First-principles data

[anisotropic Eliashberg theory in r2SCAN] LaPd (Cmcm, orthorhombic): superconducting temperature by anisotropic Eliashberg theory in r2SCAN, with any correction for spin-orbit coupling = 0.3 K
[anisotropic Eliashberg theory in r2SCAN] TiVC2 (R-3m, rhombohedral): superconducting temperature by anisotropic Eliashberg theory in r2SCAN, with any correction for spin-orbit coupling = 6.0 K
[anisotropic Eliashberg theory in r2SCAN] Ti2SiN (P63/mmc, hexagonal): superconducting temperature by anisotropic Eliashberg theory in r2SCAN, with any correction for spin-orbit coupling = 0.0 K
[anisotropic Eliashberg theory in r2SCAN] CaTi2Rh3 (P4/mmm): superconducting temperature by anisotropic Eliashberg theory in r2SCAN, with any correction for spin-orbit coupling = 0.0 K
[anisotropic Eliashberg theory in r2SCAN] Y3ZnS2 (Immm, orthorhombic): superconducting temperature by anisotropic Eliashberg theory in r2SCAN, with any correction for spin-orbit coupling = 0.0 K
[anisotropic Eliashberg theory in r2SCAN] In3Se4 (Fd-3m, cubic): superconducting temperature by anisotropic Eliashberg theory in r2SCAN, with any correction for spin-orbit coupling = 5.0 K
[anisotropic Eliashberg theory in r2SCAN] Sc2AsS (R-3m, rhombohedral): superconducting temperature by anisotropic Eliashberg theory in r2SCAN, with any correction for spin-orbit coupling = 0.0 K
[anisotropic Eliashberg theory in r2SCAN] CuNb2CS2 (P3m1, trigonal): superconducting temperature by anisotropic Eliashberg theory in r2SCAN, with any correction for spin-orbit coupling = 3.7 K
[anisotropic Eliashberg theory in r2SCAN] tetragonal pentamolybdenum trisilicide: superconducting temperature by anisotropic Eliashberg theory in r2SCAN, with any correction for spin-orbit coupling = 1.5 K
[anisotropic Eliashberg theory in r2SCAN] Sc3Cu4Si4 (Immm, orthorhombic): superconducting temperature by anisotropic Eliashberg theory in r2SCAN, with any correction for spin-orbit coupling = 0.0 K
[anisotropic Eliashberg theory in r2SCAN] Ca3Ga4 (Immm): superconducting temperature by anisotropic Eliashberg theory in r2SCAN, with any correction for spin-orbit coupling = 0.5 K
[anisotropic Eliashberg theory in r2SCAN] LaRh3P (I4mm, tetragonal): superconducting temperature by anisotropic Eliashberg theory in r2SCAN, with any correction for spin-orbit coupling = 0.2 K
[anisotropic Eliashberg theory in r2SCAN] Li5Sr3Ag2 (P4/mbm, tetragonal): superconducting temperature by anisotropic Eliashberg theory in r2SCAN, with any correction for spin-orbit coupling = 0.0 K
[anisotropic Eliashberg theory in r2SCAN] Zr4CuGe (P4/mcc), spin-orbit: if heavy: superconducting temperature by anisotropic Eliashberg theory in r2SCAN, with any correction for spin-orbit coupling = 8.4 K
[anisotropic Eliashberg theory in r2SCAN] Ba3ZnGa (Cmcm): superconducting temperature by anisotropic Eliashberg theory in r2SCAN, with any correction for spin-orbit coupling = 0.0 K
[anisotropic Eliashberg theory in r2SCAN] CaRu2As2 (I4/mmm, tetragonal): superconducting temperature by anisotropic Eliashberg theory in r2SCAN, with any correction for spin-orbit coupling = 0.0 K
[anisotropic Eliashberg theory in r2SCAN] PrTiN2 (Pmmn, orthorhombic): superconducting temperature by anisotropic Eliashberg theory in r2SCAN, with any correction for spin-orbit coupling = 12.8 K
[anisotropic Eliashberg theory in r2SCAN] Zr2TiN (Immm, orthorhombic): superconducting temperature by anisotropic Eliashberg theory in r2SCAN, with any correction for spin-orbit coupling = 0.3 K
[anisotropic Eliashberg theory in r2SCAN] ZrTiN2 (R-3m): superconducting temperature by anisotropic Eliashberg theory in r2SCAN, with any correction for spin-orbit coupling = 13.7 K
[anisotropic Eliashberg theory in r2SCAN] ZrTiC2 (R-3m, rhombohedral): superconducting temperature by anisotropic Eliashberg theory in r2SCAN, with any correction for spin-orbit coupling = 0.0 K
[anisotropic Eliashberg theory in r2SCAN] Zr4In5 (I4/mmm, tetragonal): superconducting temperature by anisotropic Eliashberg theory in r2SCAN, with any correction for spin-orbit coupling = 7.8 K
[anisotropic Eliashberg theory in r2SCAN] CaNi6Si4 (P-6m2, hexagonal): superconducting temperature by anisotropic Eliashberg theory in r2SCAN, with any correction for spin-orbit coupling = 0.0 K
[anisotropic Eliashberg theory in r2SCAN] LiCa2Al3 (R-3m, rhombohedral): superconducting temperature by anisotropic Eliashberg theory in r2SCAN, with any correction for spin-orbit coupling = 1.4 K
[anisotropic Eliashberg theory in r2SCAN] Sc4AsSe3 (I4/mmm): superconducting temperature by anisotropic Eliashberg theory in r2SCAN, with any correction for spin-orbit coupling = 0.7 K